Simulation summary

| crystal | symmetry | theory | volume [Å³ per atom] |
|---|---|---|---|
| LiHf2Al9 | P4/mmm, tetragonal | r²SCAN | 16.5 |
| Cs2ScSe3 | Cmcm, orthorhombic | r2SCAN+rVV10 | 35.4 |
| KYSe2 | R-3m, rhombohedral | r2SCAN+rVV10 | 28.5 |
| EuPd3S4 | Pm-3n, cubic | r²SCAN | 18.9 |
| TlS3Br | P-1, triclinic | r2SCAN+rVV10 | 28.5 |
| CuRe2(NH3)4O8 | P-1 | r2SCAN+rVV10 | 10.1 |
| SrTc2F11 | I4/mcm, tetragonal | r²SCAN | 15.5 |
| Tl2HfSb2O6 | C2/m, monoclinic | r2SCAN+rVV10 | 17.4 |